First-principles data

amorphous Si-N-C (32 at.% N and 24 at.% C, balance Si, density 2.489 g/cm³) | r2SCAN+rVV10 (remark: a learned potential made the glass) | pressure -8.4 GPa
amorphous Si74H26 at 2.272 g/cm³ | r2SCAN+rVV10 (remark: a learned potential made the glass) | pressure 5.8 GPa
amorphous Si<sub>0.22</sub>C<sub>0.54</sub>N<sub>0.14</sub>O<sub>0.1</sub> (density 2.592 g/cm³) | r2SCAN+rVV10 (remark: a learned potential made the glass) | pressure -2.1 GPa
amorphous boron-carbon-hydrogen (12 at.% B, 79 at.% C and 9 at.% H, density 2.801 g/cm³) | r2SCAN+rVV10 (remark: a learned potential made the glass; the glass is under strong stress) | pressure 10.2 GPa
amorphous Si-O (10 at.% O, balance Si, density 2.385 g/cm³) | r2SCAN+rVV10 (remark: a learned potential made the glass) | pressure 1.6 GPa
amorphous Si<sub>0.31</sub>C<sub>0.53</sub>O<sub>0.1</sub>H<sub>0.06</sub> (density 2.655 g/cm³) | r2SCAN+rVV10 (remark: a learned potential made the glass) | pressure 2.6 GPa
amorphous C-Si (42 at.% Si, balance C, density 2.608 g/cm³) | r2SCAN+rVV10 (remark: a learned potential made the glass) | pressure -8.0 GPa
amorphous Si58H42 at 1.881 g/cm³ | r2SCAN+rVV10 (remark: a learned potential made the glass) | pressure 2.7 GPa
amorphous SiC (atomic ratio Si:C = 60:40, density 2.266 g/cm³) | r2SCAN+rVV10 (remark: a learned potential made the glass) | pressure -7.7 GPa
amorphous silicon-nitrogen-hydrogen (50 at.% Si, 17 at.% N and 33 at.% H, density 1.855 g/cm³) | r2SCAN+rVV10 (remark: a learned potential made the glass) | pressure -0.7 GPa
amorphous Si at 2.285 g/cm³ | r2SCAN+rVV10 (remark: a learned potential made the glass) | pressure -0.1 GPa
amorphous H42C23N18Si17 at 2.080 g/cm³ | r2SCAN+rVV10 (remark: a learned potential made the glass) | pressure 1.3 GPa
amorphous N52Si48 at 2.686 g/cm³ | r2SCAN+rVV10 (remark: a learned potential made the glass) | pressure -6.8 GPa
amorphous silicon-nitrogen-hydrogen (31 at.% Si, 43 at.% N and 26 at.% H, density 2.112 g/cm³) | r2SCAN+rVV10 (remark: a learned potential made the glass) | pressure -1.3 GPa
amorphous carbon-hydrogen (54 at.% C and 46 at.% H, density 1.783 g/cm³) | r2SCAN+rVV10 (remark: a learned potential made the glass) | pressure 8.3 GPa
amorphous C-Si (46 at.% Si, balance C, density 2.598 g/cm³) | r2SCAN+rVV10 (remark: a learned potential made the glass; the glass is under strong stress) | pressure -11.5 GPa
amorphous silicon-carbon-hydrogen (41 at.% Si, 27 at.% C and 32 at.% H, density 2.045 g/cm³) | r2SCAN+rVV10 (remark: a learned potential made the glass; the alloy has partly unmixed) | pressure -1.7 GPa
amorphous silicon-carbon-hydrogen (34 at.% Si, 52 at.% C and 14 at.% H, density 2.204 g/cm³) | r2SCAN+rVV10 (remark: a learned potential made the glass) | pressure -3.5 GPa
amorphous C43Si31H26 at 1.889 g/cm³ | r2SCAN+rVV10 (remark: a learned potential made the glass) | pressure -3.9 GPa
amorphous C95H5 at 3.186 g/cm³ | r2SCAN+rVV10 (remark: a learned potential made the glass; the glass is under strong stress) | pressure 11.0 GPa
amorphous silicon-hydrogen (76 at.% Si and 24 at.% H, density 2.129 g/cm³) | r2SCAN+rVV10 (remark: a learned potential made the glass) | pressure 1.7 GPa
amorphous boron-carbon-hydrogen (10 at.% B, 58 at.% C and 32 at.% H, density 2.536 g/cm³) | r2SCAN+rVV10 (remark: a learned potential made the glass; the glass is under strong stress) | pressure 23.1 GPa
amorphous B70H30 at 2.133 g/cm³ | r2SCAN+rVV10 (remark: a learned potential made the glass; the glass is under strong stress; the alloy has partly unmixed) | pressure 17.4 GPa
amorphous C (density 3.4 g/cm³) | r2SCAN+rVV10 (remark: a learned potential made the glass; the glass is under strong stress) | pressure 13.0 GPa
amorphous N50Si40H10 at 2.869 g/cm³ | r2SCAN+rVV10 (remark: a learned potential made the glass) | pressure -2.9 GPa
amorphous Si59N41 at 2.867 g/cm³ | r2SCAN+rVV10 (remark: a learned potential made the glass) | pressure 1.3 GPa
amorphous SiB<sub>2</sub>N<sub>3</sub>H<sub>4</sub> (density 1.727 g/cm³) | r2SCAN+rVV10 (remark: a learned potential made the glass) | pressure 1.5 GPa
amorphous Si-C-N (40 at.% C and 11 at.% N, balance Si, density 2.800 g/cm³) | r2SCAN+rVV10 (remark: a learned potential made the glass) | pressure -8.6 GPa
amorphous C-Si (49 at.% Si, balance C, density 2.469 g/cm³) | r2SCAN+rVV10 (remark: a learned potential made the glass; the glass is under strong stress) | pressure -12.4 GPa
amorphous silicon-hydrogen (92.9 at.% Si and 7.1 at.% H, density 2.4 g/cm³) | r2SCAN+rVV10 (remark: a learned potential made the glass) | pressure 3.6 GPa
amorphous N-Si (46 at.% Si, balance N, density 2.994 g/cm³) | r2SCAN+rVV10 (remark: a learned potential made the glass) | pressure -2.0 GPa
amorphous silicon-carbon-hydrogen (31 at.% Si, 40 at.% C and 29 at.% H, density 1.736 g/cm³) | r2SCAN+rVV10 (remark: a learned potential made the glass) | pressure -2.2 GPa